Computed values

[r2SCAN meta-GGA] ordered Sr₀.₈Ca₀.₂FeO₃ (120) surface (P4/m): E_surf = 1.17 J/m2
[DFT (PBEsol)] V₄BeC₄ (130) surface (I4/m): E_surf = 1.76 J/m2
[r2SCAN meta-GGA] ordered Rb₀.₂₅K₀.₇₅Si (110) surface (P4̄3n): E_surf = 0.30 J/m2
[r2SCAN meta-GGA] Co₂Rh (102) surface (Pnma): E_surf = 2.30 J/m2
[r²SCAN+rVV10] lanthanum tantalum oxynitride (LaTaON₂) (Ima2), (010) facet: E_surf = 1.94 J/m2
[r2SCAN meta-GGA] Co₅AlSi₂ (041) surface (Pbam): E_surf = 1.93 J/m2
[r²SCAN+D4] ordered W₀.₅Mo₀.₅S₄ (001) surface (P1): E_surf = 0.09 J/m2
[r²SCAN+rVV10] BiMnO3 (Cc), (310) surface (remark: may be polar): E_surf = 0.57 J/m2
[r2SCAN meta-GGA] Li₃Be₂(PO₄)F₄ (101) surface (I4̄): E_surf = 0.66 J/m2
[r2SCAN meta-GGA] ZrTe (I41md), (105) surface: E_surf = 1.12 J/m2
[r²SCAN+rVV10] Y₂HgS₄ (103) surface (I4̄m2) (remark: may be polar): E_surf = 1.02 J/m2
[r2SCAN meta-GGA] BeSc₂SiN₄ (001) surface (P2₁) (remark: may be polar): E_surf = 2.01 J/m2
[r2SCAN meta-GGA] SrCaSi (201) surface (Pnma): E_surf = 0.49 J/m2
[r²SCAN+rVV10] Ga₂Sb₂S (112̄2) surface (P6̄m2) (remark: perhaps lowered by a distortion): E_surf = 0.26 J/m2
[r2SCAN meta-GGA] ZrNb₂MnFe₄ (101̄4) surface (R3m): E_surf = 2.44 J/m2
[r2SCAN meta-GGA] PbInTiS4 (Pnma), (111) surface: E_surf = 0.41 J/m2